With HSE06 ΔSCF on r²SCAN+rVV10 geometries, we obtain for a C atom (in C9H17N2Zr; bonded to 3 H and N; one of 4 alike) of the adsorbed product of the step O-H* + ZrCp(NMe2)3 → O-Zr(C5H5)(NMe2)2* + HNMe2 on hydroxylated (-111) facet of m-HfO2 bearing 2.3 terminal and 2.3 bridging OH groups plus 2.3 adsorbed H2O per nm² (surface concentration Γ = 0.76 nm⁻²) (remark: not checked against measurements; the product may have lower forms) a C 1s CLS w.r.t. C coordinated to 3 H and 1 N in the free CpZr(NMe2)3 molecule of -0.75 eV.
Calculations on a C atom (bonded to 3 H and N; C-N 1.42 Å; one of 2 alike) of intact adsorbed ZrCp(NMe2)3 on Ru(0001) with a quarter monolayer of atomic oxygen adsorbed at hcp hollows in a (2×2) arrangement (surface concentration Γ = 0.99 nm⁻²) with r²SCAN ΔSCF on r²SCAN+rVV10 geometries (remark: not checked against measurements) yield a C 1s BE shift (adsorbate-free surface WF added, ref. C bonded to 3 H and N in ZrCp(NMe2)3 gas) of -0.56 eV.
Calculations on a C atom (in C4H10OSi; bonded to 3 H and O) of the adsorbed product of the step O-H* + O-Si(nPr)(OMe)2* → (O)2Si(nPr)(OMe)* + MeOH (earlier: Si(nPr)(OMe)3 binds at O-H and loses OMe as MeOH) on amorphous SiO2 with 4.1 OH per nm² (coverage 0.69 per nm²) with HSE06 ΔSCF on r²SCAN+rVV10 geometries (remark: not checked against measurements; one small patch, and a learned potential made the glass; the surface is metastable, as it has a lower form; the product may have lower forms) yield a core-level C 1s binding-energy shift (relative to C bonded to 3 H and O in gaseous Si(nPr)(OMe)3, a mean over 3 such atoms) of 0.33 eV.
With PBEsol ΔSCF on r²SCAN geometries, we obtain for the Ta–C complex (Ta_{Zr}–C_{O}) in monoclinic ZrO2 (charge -1, on the O site with 4 Zr at 2.15 to 2.27 Å, atom: C with 1 Ta at 1.98 Å and 3 Zr at 2.18 to 2.24 Å, part of the defect) (remark: such values missed their lab check; less sure, as charge may have moved towards the hole) a ΔEB(C 1s) relative to C_i (q = +4) of -10.57 eV.
Calculations on a C atom (in CH2O; bonded to H and O, and to W of the surface) of reacted HCOOH (split into CH2O (on W) and O (on W)) on O-covered W(110) (0.50 ML, threefold sites, 2×1) (surface concentration Γ = 0.88 nm⁻²) with r²SCAN ΔSCF on r²SCAN+rVV10 geometries (remark: not checked against measurements; other products may be lower) yield an EB(C 1s) + φ(adsorbate-free surface) − EB(C 1s of gaseous HCOOH, site bonded to H and 2 O) of -6.36 eV, an initial-state part of the C 1s shift (relative to C bonded to H and 2 O in gaseous HCOOH, after adding the adsorbate-free surface's work function) of -1.12 eV and a final-state (screening) part of the C 1s shift (relative to C bonded to H and 2 O in gaseous HCOOH, after adding the adsorbate-free surface's work function) of -5.24 eV.
Calculations on a C atom (in C9H15Pt; bonded to H, 2 C and Pt, and to Ir of the surface; one of 2 alike) of the adsorbed product of the step Pt(MeCp)Me3 → C9H15Pt* + H* (Pt(MeCp)Me3 dissociates at a C-H bond of the ring's methyl) on uncovered (111) face of iridium (surface concentration Γ = 0.98 nm⁻²) with r²SCAN ΔSCF on r²SCAN+rVV10 geometries (remark: not checked against measurements; the product may have lower forms) yield a core-level C 1s binding-energy shift (relative to C bonded to H, 2 C and Pt in gaseous Pt(MeCp)Me3, C-C 1.43 Å, C-Pt 2.33 Å, after adding the adsorbate-free surface's work function) of 0.23 eV, an initial-state part of the C 1s shift (relative to C bonded to H, 2 C and Pt in gaseous Pt(MeCp)Me3, C-C 1.43 Å, C-Pt 2.33 Å, after adding the adsorbate-free surface's work function) of 2.38 eV and a final-state (screening) part of the C 1s shift (relative to C bonded to H, 2 C and Pt in gaseous Pt(MeCp)Me3, C-C 1.43 Å, C-Pt 2.33 Å, after adding the adsorbate-free surface's work function) of -2.15 eV.
Calculations on a C atom (in C12H33HfN4; bonded to 3 H and C; 3.8 Å above the adsorbate-free surface's top heavy atom; one of 3 alike) of reacted Hf(NEtMe)4 (turned into C12H33HfN4 (with H from the slab, on O)) on amorphous Al2O3 with 7.2 OH groups/nm² (surface concentration Γ = 0.45 nm⁻²) with PBEsol ΔSCF on r²SCAN+rVV10 geometries (remark: not checked against measurements; one small patch, and a learned potential made the glass; the surface is metastable, as it has a lower form; other products may be lower) yield a C 1s core-level shift vs. C bound to 3 H and another C in gas-phase TEMAH of -0.02 eV.
Calculations on a C atom (bonded to 3 F, and to Mo of the surface) of intact adsorbed CF3 on uncovered (110) face of molybdenum (surface concentration Γ = 0.89 nm⁻²) with PBEsol ΔSCF on r²SCAN+rVV10 geometries (remark: not checked against measurements) yield an EB(C 1s) + Φ(adsorbate-free surface) − EB(C 1s of C bonded to 4 H in gas-phase CH4) of 3.56 eV.
Calculations on a C atom (in a molecule with no bond to the surface; bonded to H and 2 C; one of 5 alike) of intact adsorbed SiPh(OMe)3 on NH2/NH-terminated β-Si3N4(0001) with 6.0 NH2 nm⁻² and 6.0 NH nm⁻² (surface concentration Γ = 0.67 nm⁻²) with HSE06 ΔSCF on r²SCAN+rVV10 geometries (remark: not checked against measurements; less sure, as electrons probably drifted into a level that the hole pulls down) yield a core-level C 1s binding-energy shift (relative to C bonded to H and 2 C in gaseous SiPh(OMe)3, a mean over 5 such atoms) of -0.72 eV.
Calculations on a C atom (in C4H11O3P; bonded to 2 H and 2 C; C-C 1.53 Å) of reacted BuPO3H2 (bonded to the surface, from which Cl came loose) on Si(100)-(2×1):Cl with Cl–Si–Si–Cl dimers (surface concentration Γ = 0.42 nm⁻²) with PBEsol ΔSCF on r²SCAN+rVV10 geometries (remark: not checked against measurements; other products may be lower) yield a core-level C 1s binding-energy shift (relative to C bonded to 2 H and 2 C in gaseous BuPO3H2, 1.52 and 1.53 Å from its heavy neighbours) of -0.17 eV.
With RPBE ΔSCF on r²SCAN+rVV10 geometries, we obtain for a C atom (in C4H10AlO; bonded to 3 H and Al) of the adsorbed product of the step AlMe2(OiPr) → AlMe(OiPr)* + Me* on uncovered (111) face of copper (surface concentration Γ = 1.14 nm⁻²) (remark: not checked against measurements; the product may have lower forms; the hole is probably overscreened in this small cell) a ΔBE (C 1s, adsorbate-free surface WF added) vs. C bonded to 3 H and Al in the gas-phase DMAI monomer, AlMe2(OiPr) of -1.23 eV.
With PBEsol ΔSCF on r²SCAN+rVV10 geometries, we obtain for a C atom (in CH3; bonded to 3 H, and to Si of the surface) of reacted GaMe3 (split into C2H6Ga (on C) and CH3 (on Si)) on clean hexagonal 4H-SiC(11-20) (surface concentration Γ = 0.93 nm⁻²) (remark: not checked against measurements; other products may be lower) a C 1s binding energy shift with respect to C bound to 3 H and one Ga in gaseous trimethylgallium of -0.90 eV.
With r²SCAN ΔSCF on r²SCAN+rVV10 geometries, we obtain for a C atom (bonded to H, 2 C and Ru; one of 9 alike) of intact adsorbed RuCp2 on bare (100)-oriented germanium surface with asymmetric dimers in a primitive (2×2) pattern (surface concentration Γ = 0.78 nm⁻²) (remark: not checked against measurements; partly dissociated, with a bond stretched by over 18%) a core-level C 1s binding-energy shift (relative to C bonded to H, 2 C and Ru in gaseous RuCp2) of -0.39 eV, an initial-state part of the C 1s shift (relative to C bonded to H, 2 C and Ru in gaseous RuCp2) of 1.36 eV and a final-state (screening) part of the C 1s shift (relative to C bonded to H, 2 C and Ru in gaseous RuCp2) of -1.75 eV.